Formula; Symmetry; Method; Maximum phonon energy [meV]
Hf2S; P-3m1, no. 164; PBEsol+SOC; 44
LuCoC2; Amm2, no. 38; r2SCAN; 170
BaRhPdSn2; P4/nmm, no. 129; PBEsol+SOC; 25
TiNb3Ga2C2; P3m1, no. 156; r2SCAN; 81
half-Heusler MgAuSn; -; r2SCAN; 28
Ir3Cu; R-3m, no. 166; PBEsol+SOC; 31
YRh3C; Pm-3m, no. 221; r2SCAN; 76
Sc5As4S; Immm, no. 71; r2SCAN; 36
Cu4Al; P213, no. 198; r2SCAN; 46
Ti3SnC2 MAX phase; P63/mmc, no. 194; PBEsol+SOC; 83
Ca2IrSi; R3m; PBEsol+SOC; 48
Sc3Ge2S; Immm, no. 71; r2SCAN; 35